First-principles data

Crystal	System	Theory	Remark	Zn 2p XPS binding energy shift vs. the mean over Zn atoms in the defect-free film [eV]
underdense amorphous InGaZnO4 of density 4.75 g/cm³	Zn atom (with a share of the trapped electrons; neighbours O at 1.92 and 2.02 Å; nearest metal Zn at 2.32 Å; 4.16 Å from the defect) at interstitial H (charge -1; as a hydroxyl; nearest metals Zn at 2.4 Å, Zn at 2.4 Å, Zn at 2.5 Å, Zn at 2.5 Å and Ga at 2.6 Å)	LAK ΔSCF on r2SCAN geometries	not checked against measurements; a learned potential made the glass; it may ionize in a larger cell; metals trap two of the electrons, and in HSE06 such forms are almost never as stable as charge +1; without the cell's charged background, about 0.2 eV higher per unit of positive charge	-0.35